DFT results

| Formula | Space group | Case | Functional | Remark | Result |
|---|---|---|---|---|---|
| GaCoF6 | R-3 | - | r²SCAN | doubtful: the run may have ended in a false, metastable or unconverged electronic or spin state | density of electronic states g(E) within roughly 0.2 eV on either side of the Fermi level 0.653 states/eV per atom; near-E_F spin polarization -100 % |
| anti-ThCr2Si2-type Gd₂BiO₂ | - | - | LDA (VWN) | - | density of electronic states g(E) within roughly 0.2 eV on either side of the Fermi level 0.146 states/eV per atom; near-E_F spin polarization -13.22 %; maximum spin magnetic moment on a single atom 6.864 Bohr magnetons |
| TiSi | P6₃/mmc | - | TM | - | density of electronic states g(E) within roughly 0.2 eV on either side of the Fermi level 0.556 states/eV per atom; Fermi-surface average of v_F 5.093 10⁵ m/s |
| ordered LiMg₀.₅Cd₀.₅ | Fm3̄m | - | vdW-DF-cx | - | density of electronic states g(E) within roughly 0.2 eV on either side of the Fermi level 0.348 states/eV per atom; Fermi-surface average of v_F 9.927 10⁵ m/s |
| LaFeIrSi₂ | I4̄m2 | - | HSE | - | density of electronic states g(E) within roughly 0.2 eV on either side of the Fermi level 0.360 states/eV per atom; VRH shear modulus G 101.1 GPa; Young's modulus E in the Hill approximation 243.8 GPa; single-crystal elastic constant C11 307.7 GPa; single-crystal elastic constant C12 86.24 GPa; single-crystal elastic constant C13 78.31 GPa |
| VRu2 | Immm | -1.6% biaxial strain in the (100) plane | GGA-PBEsol | - | density of electronic states g(E) within roughly 0.2 eV on either side of the Fermi level 1.375 states/eV per atom; Fermi-surface average of v_F 3.381 10⁵ m/s; energy difference ΔE with respect to the unstrained lattice 10.55 meV/atom; ⟨σ_∥⟩ (tension positive) -7.910 GPa |
| Hf₂AlN₃ | Immm | - | r2SCAN-L | - | density of electronic states g(E) within roughly 0.2 eV on either side of the Fermi level 0.230 states/eV per atom |
| FrAgF₅ | C2/m | (010)-plane biaxial strain: +2% | GGA-PBEsol | - | density of electronic states g(E) within roughly 0.2 eV on either side of the Fermi level 0.073 states/eV per atom; energy difference ΔE with respect to the unstrained lattice 1.506 meV/atom; ⟨σ_∥⟩ (tension positive) 0.612 GPa |
| BP | Fm3̄m | - | HISS | - | density of electronic states g(E) within roughly 0.2 eV on either side of the Fermi level 0.329 states/eV per atom; Fermi-surface average of v_F 12.49 10⁵ m/s |
| ordered CaHf₀.₅Zr₀.₅Sb₀.₅P₁.₅ | Pm | - | r²SCAN | - | density of electronic states g(E) within roughly 0.2 eV on either side of the Fermi level 0.139 states/eV per atom |
| ScAuCu | Cmcm | constrained to the ScNiCu lattice | N12 | - | density of electronic states g(E) within roughly 0.2 eV on either side of the Fermi level 0.533 states/eV per atom |
| Co2Si | P-62m | - | GGA-PBEsol | - | density of electronic states g(E) within roughly 0.2 eV on either side of the Fermi level 0.896 states/eV per atom; near-E_F spin polarization -47.69 %; maximum spin magnetic moment on a single atom 1.074 Bohr magnetons |
| VS2 | R3m | - | r2SCAN+D3(BJ)-ATM | - | density of electronic states g(E) within roughly 0.2 eV on either side of the Fermi level 0.213 states/eV per atom; Fermi-surface average of v_F 1.381 10⁵ m/s; near-E_F spin polarization -74.06 %; maximum spin magnetic moment on a single atom 0.968 Bohr magnetons |
| Ca₂CuO₃ | Immm | +1.5% strain along the [001] axis, no transverse cell relaxation | mBEEF | - | density of electronic states g(E) within roughly 0.2 eV on either side of the Fermi level 0.119 states/eV per atom |
| LiO₈ | C2 | (001)-plane biaxial strain: -1.6% | r²SCAN | - | density of electronic states g(E) within roughly 0.2 eV on either side of the Fermi level 0.259 states/eV per atom; energy difference ΔE with respect to the unstrained lattice 1.756 meV/atom; ⟨σ_∥⟩ (tension positive) -1.882 GPa |
| Ba₂CoSbO₆ | Fm3̄m | - | SCAN | not the ground state; doubtful: the run may have ended in a false, metastable or unconverged electronic or spin state | density of electronic states g(E) within roughly 0.2 eV on either side of the Fermi level 0.561 states/eV per atom |